Q: What does DFT-r2SCAN give for NaGaSiO4 (P63, No. 173)?
A: The static ε_r is 6.6.

Q: What does r²SCAN and r²SCAN+rVV10 give for CuAu-type CuInTe2?
A: The static ε_r is 14.1.
In the lab, CuInTe2 (I-42d) shows a static permittivity of 12.9 (along c, 300 K, infrared reflectivity).

Q: What does DFT-r2SCAN give for Na3SiO3(OH)·H2O (P21/c)?
A: The static ε_r is 5.7.

Q: What does DFT-r2SCAN give for SrYAgS3 (P21/m, No. 11)?
A: The static ε_r is 14.1.

Task: estimate the r²SCAN and r²SCAN+rVV10 result for PdN2F2 (C2/m).
Answer: static ε_r 3.3

Q: What does r²SCAN and r²SCAN+rVV10 give for Ba2MgAs2 (Ibam, No. 72)?
A: The static ε_r is 19.2.

Task: estimate the r²SCAN and r²SCAN+rVV10 result for AgIn5S8 (P-42m, No. 111).
Answer: static ε_r 10.0

Task: estimate the r²SCAN+rVV10 and PBEsol+U result for MnSbS2Cl (Pnma).
Answer: static ε_r 27.3